Simulation summary

r²SCAN+rVV10 run on w-AlN:La with La at 16.7% of cation sites, (0001) film at -2% biaxial strain, one quasi-random Al40La8N48 cell (remark: this method missed its lab check) finished: electronic dielectric constant in the basal plane = 5.13, extraordinary component of the high-frequency dielectric tensor, E ∥ c = 5.30
HSE06 run on near-interface Al_Ga with added F in a-SiO2/a-InGaZnO4 (model 2), 2.3 Å into the amorphous InGaZnO4 from interface 1 (remark: one site in one model; the passivant doesn't stay bonded at the defect; this method missed its lab check) finished: isotropic O-17 hyperfine coupling constant of the atom with the largest spin density, charge state 0 = -55.9 MHz
r²SCAN+rVV10 run on a free-standing (110) film of 8 cation layers cut from polar orthorhombic (Pca21) Hf0.5Zr0.5O2, polar axis c, Hf and Zr in alternate planes, with 3 × (O replaced by 2 F) on each face per 37 Å² cell (remark: the same calculation in HSE06 missed its lab check; it may have no barrier to the lower form; only metastable; the k-mesh can miss a band edge) finished: depth of the bulk valence band maximum below the average of the two surface vacuum levels = 9.83 eV
harmonic transition-state theory on RPBE//rev-vdW-DF2 run on the reaction (Cp)* → cyclo[CCHCHCHCH]* + H* on Al-terminated θ-CuAl2(001) (remark: a much lower path may exist) finished: base-10 logarithm of the forward reaction rate constant in s⁻¹ at 200 °C = -2.6, base-10 logarithm of the forward reaction rate constant in s⁻¹ at 300 °C = -0.1, base-10 logarithm of the forward reaction rate constant in s⁻¹ at 400 °C = 1.7, 300 °C reverse rate constant per site at unit coverages, log10(k/s⁻¹) = 0.2